Simulation summary

intermetallic ScRhPtGa (space group I4̄m2)
functional: r2SCAN
mean atoms-in-molecules (AIM) charge on Sc: 1.62 e
mean atoms-in-molecules (AIM) charge on Rh: -0.76 e
mean atoms-in-molecules (AIM) charge on Pt: -1.27 e
mean atoms-in-molecules (AIM) charge on Ga: 0.41 e

O₆RaTeTi (space group P3̄1c)
functional: r2SCAN
Vzz(Ra): -26.1 ×10²¹ V/m²
quadrupole asymmetry parameter for radium: 0.00
Vzz(Ti): 0.93 ×10²¹ V/m²
quadrupole asymmetry parameter for titanium: 0.00
magnitude of the Ti quadrupole coupling constant: 5.55 MHz
highest-frequency Ti NQR line: 1.19 MHz

HfZrFeCu (space group F-43m)
functional: r2SCAN
unscreened free-carrier plasma energy ħω_p: 4.39 eV
energy of the lowest plasmon mode: 15.20 eV
total solar absorptance of an opaque surface: 43 %
visible light transmittance of a 10 nm film: 30 %
interband ε2 averaged over 800–2500 nm: 32

Cd(OH)₂ (cadmium(II) hydroxide) (space group Cm)
functional: r2SCAN
Vzz(Cd): -2.72 ×10²¹ V/m²
quadrupole asymmetry parameter for cadmium: 0.23

EuZn5 (space group P6/mmm)
functional: r2SCAN
mean atoms-in-molecules (AIM) charge on Eu: 1.26 e
mean atoms-in-molecules (AIM) charge on Zn: -0.25 e

Sr3Ag9Al2 (space group Immm)
functional: r2SCAN
Ag–Al nearest-neighbor distance: 2.69 angstrom
Ag–Ag nearest-neighbor distance: 2.74 angstrom
Sr–Ag nearest-neighbor distance: 3.27 angstrom

intermetallic Nb₂V₃Ni (space group P6₃/mmc)
functional: r2SCAN
electron occupation of the 4d subshell per niobium atom: 4.3
niobium 4d band centre (filled states only, Fermi level at zero): -1.95 eV
electron occupation of the 3d subshell per vanadium atom: 4.0
vanadium 3d band centre (filled states only, Fermi level at zero): -1.67 eV
electron occupation of the 3d subshell per nickel atom: 8.7
nickel 3d band centre (filled states only, Fermi level at zero): -2.63 eV

DyMn2 (space group Cmcm)
functional: r2SCAN
net magnetisation without the 4f contribution: 0.03 μB per formula unit
magnetization μ₀M without 4f moments: 0.005 T
degree of spin polarisation at the Fermi energy in per cent (4f moments omitted): 15